Calculated properties

Formula; Symmetry; System; Functional; Result
Fe₂InLa₂; P4/mbm; -; DFT-PBE; largest spin moment on one atom 2.090 μB
VO2; I41/amd; -; DFT-HSE06; largest spin moment on one atom 0.841 μB
Eu₃GaO; Pm3̄m; +1.5% uniaxial strain along [111]; DFT-PBE; "largest spin moment on one atom 6.595 μB; energy relative to the unstrained cell 1.115 meV/atom; uniaxial stress, positive in tension 1.081 GPa"
FeLi₂MnO₄; P2; -1.5% biaxial strain in the (001) plane; DFT-PBEsol; largest spin moment on one atom 3.650 μB
CrKSe₂; R3m; on the lattice of KTiSe2; DFT-PBEsol; largest spin moment on one atom 2.974 μB
Mg₂MnSe₃; C2/m; -; DFT-r2SCAN; largest spin moment on one atom 4.380 μB
ordered CdMnSe₀.₅Te₁.₅; Cm; -; DFT-PBEsol; largest spin moment on one atom 4.158 μB
FeO₄Rb₅; Pmn2₁; -; DFT-r2SCAN; largest spin moment on one atom 3.920 μB